RPBE run on Co at the hcp Ru Σ13 (31-40)[0001] symmetric tilt boundary, 0.83 nm² per solute atom (remark: the same calculation in r2SCAN missed its lab check) finished: segregation energy from a substitutional site in bulk Ru (negative if bound) (most stable site) = -0.45 eV
r2SCAN meta-GGA run on W at the coincidence interface between Ru(0001) and β-Si3N4(0001), solute on an Ru site, 3.0 Å from the interface, 1.58 nm²/solute, 25:3 matched surface cells, rotated 30°, Si3N4 strained by 2.6%/2.6% (remark: not checked against measurements; an idealized interface, with no sites tried inside the Si3N4) finished: segregation energy from a substitutional site in bulk Ru (negative if bound) = -0.38 eV